Calculated properties

PBE0-D3(BJ)//ωB97X-D3(BJ) run on gas-phase oxidative addition Mo(CH2CHCH2)Cp(CO) + CH4 → MoH(CH2CHCH2)(CH3)Cp(CO) (remark: the same calculation in ωB97M-V missed its lab check on activation energies) finished: ΔH‡ (298 K, singlet path, vs. separated reactants) = 26.9 kJ mol⁻¹
HSE06 at r²SCAN's lattice run on bixbyite In2O3 (space group Ia-3, no. 206), complex formed by silicon substituting for indium and molybdenum substituting for indium, q = +2, point group C1 finished: ⟨d(Si–O)⟩ over 4 O neighbors of the defect Si = 1.691 Å
DFT-r2SCAN run on zinc-blende SiGe (space group F-43m, no. 216), gold substituting for silicon, chemically ordered alloy, total spin moment of 2 μ_B in the +1 charge state and 1 μ_B in the 0 charge state (remark: the spin is unsure; a lower electronic state was found; such values missed their lab check) finished: reorganisation energy λ for q = +1, starting at the q = 0 equilibrium geometry = 0.07 eV, Huang–Rhys factor for lattice relaxation after the charge-state change 0 → +1, evaluated in charge state +1 = 5.9, ħΩ (charge +1, +1/0 configuration coordinate) = 11 meV, reorganisation energy λ for q = 0, starting at the q = +1 equilibrium geometry = 0.05 eV, Huang–Rhys factor for lattice relaxation after the charge-state change +1 → 0, evaluated in charge state 0 = 3.9, ħΩ (charge 0, +1/0 configuration coordinate) = 13 meV
DFT-r2SCAN run on amorphous Ga-Zn oxide (Ga:Zn = 1:5), Zn atom (bonded to 4 O; 3.48 Å from the defect) at an O vacancy holding two H (charge 0; as two H on metals; the missing O was bonded to 1 Ga and 3 Zn; nearest metals Ga at 1.6 Å, Zn at 2.1 Å, Zn at 2.2 Å, Zn at 3.0 Å and Zn at 3.5 Å) (remark: such values missed their lab check; a learned potential made the glass; includes a lasting rearrangement of the glass) finished: zinc-67 quadrupolar coupling C_Q = -14.7 MHz, asymmetry parameter of the nuclear quadrupole interaction = 0.62
HSE06 + transition-state theory with a kT/h prefactor run on non-defective O atom near the SiO2/Si(110) interface, 1.0 Å into the amorphous SiO2 from interface 2, total charge +1, reaction: H in a bond of the channel → H on the interface's O (remark: one path at one site in one model; may include a change elsewhere in the stack; not checked against measurements) finished: log10 of the ZPE-corrected forward rate constant in s⁻¹ at 125 °C = -5.8, log10 of the ZPE-corrected forward rate constant in s⁻¹ at 400 °C = 2.1, log10 of the reverse-reaction rate per second with zero-point vibrational energy correction, 125 °C = -6.6, log10 of the reverse-reaction rate per second with zero-point vibrational energy correction, 400 °C = 1.6
binary-encounter-Bethe (BEB) theory on G0W0 levels//ωB97X-D3(BJ) run on gaseous Te(NMe2)2, name: bis(dimethylamido)tellurium (remark: not checked against measurements) finished: ⟨σ_ion v⟩ for Maxwellian electrons at kT_e = 2 eV = 1.4e-15 m³/s, ⟨σ_ion v⟩ for Maxwellian electrons at kT_e = 3 eV = 7.9e-15 m³/s, ⟨σ_ion v⟩ for Maxwellian electrons at kT_e = 5 eV = 4.1e-14 m³/s, ⟨σ_ion v⟩ for Maxwellian electrons at kT_e = 10 eV = 1.8e-13 m³/s
G0W0@ωB97X-D3(BJ)//ωB97X-D3(BJ) run on gaseous GaMe(tBu), name: (tert-butyl)(methyl)gallium (remark: not checked against measurements) finished: binding energy of the occupied level numbered 7 from the HOMO, degenerate sets counted once = 13.1 eV, binding energy of the occupied level numbered 8 from the HOMO, degenerate sets counted once = 13.6 eV, binding energy of the occupied level numbered 9 from the HOMO, degenerate sets counted once = 13.9 eV, binding energy of the occupied level numbered 10 from the HOMO, degenerate sets counted once = 15.0 eV, binding energy of the occupied level numbered 11 from the HOMO, degenerate sets counted once = 15.7 eV, binding energy of the occupied level numbered 12 from the HOMO, degenerate sets counted once = 17.9 eV
r²SCAN on HSE06 geometries run on theta-Al2O3, complex formed by silicon substituting for aluminum and hafnium substituting for aluminum, charge -1, spin 1/2, on the Al site with 4 O at a mean 1.77 Å and the Al site with 6 O at a mean 1.93 Å, about Cs symmetry, nucleus: O with 4 Al at 1.81 to 1.99 Å, 4.21 Å from the atom with the most spin, mean of 2 alike (remark: in a test radical the isotropic part was over 25% off the all-electron value) finished: a_iso(¹⁷O) = -21.8 MHz, axial component of the ¹⁷O hyperfine tensor, (A∥ − A_iso)/2 = -2.13 MHz
DD-RSH-CAM run on InAl3As4 (space group P-43m), Cu on Al's site, an ordered alloy (remark: this method missed its lab check) finished: maximum stable charge state = 0.00 e, lowest value of q among the stable charge states = -2 e
LAK on r²SCAN geometries run on amorphous GaZnO_x (Ga/Zn = 2/1), O atom (bonded to 3 Ga; 2.82 Å from the defect) at an O vacancy holding one H (charge +1; as H on metal; the missing O was bonded to 2 Ga and 1 Zn; nearest metals Ga at 1.6 Å, Zn at 2.4 Å, Ga at 2.4 Å, Ga at 3.1 Å and Ga at 3.1 Å) (remark: such values missed their lab check; a learned potential made the glass) finished: ¹⁷O quadrupole coupling C_Q (eQV_zz/h) = 5.35 MHz
r²SCAN on HSE06 geometries run on GaN, complex formed by a nitrogen-site vacancy and manganese substituting for gallium, charge -1, spin 2, about C1 symmetry, nucleus: Ga with 3 N at 1.95 to 1.98 Å, 2.83 Å from the atom with the most spin (remark: may be spin-contaminated; the isotropic part lacks core polarization; in a test radical the isotropic part was over 25% off the all-electron value) finished: Fermi contact term for ⁶⁹Ga = -49.4 MHz, axial hyperfine coupling constant b of ⁶⁹Ga (with A∥ = a + 2b) = -2.92 MHz
LAK ΔSCF on r²SCAN geometries run on amorphous multicomponent oxide with In, Ga and Zn cations in a mole ratio of 3:1:1, O atom (of those within 4 Å) whose 1s level changes most at an O vacancy (charge 0) (remark: not checked against measurements; a learned potential made the glass; some sites may ionize in a larger cell; some sites aren't minima in HSE06; some sites include a lasting rearrangement of the glass) finished: O 1s ⟨ΔEb⟩ over 31 sites (zero at the mean O binding energy of the film without defects) = 0.08 eV, O 1s chemical shift with respect to the average O 1s binding energy in the defect-free film, lowest of 31 sites = -0.63 eV, highest O 1s core-level shift among 31 sites, relative to the mean O 1s binding energy of the defect-free film = 0.82 eV, O 1s ΔBE spread (1σ over 31 sites) = 0.42 eV, O 1s core-level binding energy shift relative to the O average in the defect-free film, averaged over the 3 sites bonded to 2 In and 1 Ga = -0.01 eV, ΔEB(O 1s) relative to the O average in the defect-free film (mean of the 3 sites coordinated to 2 In, 1 Ga and 1 Zn) = 0.31 eV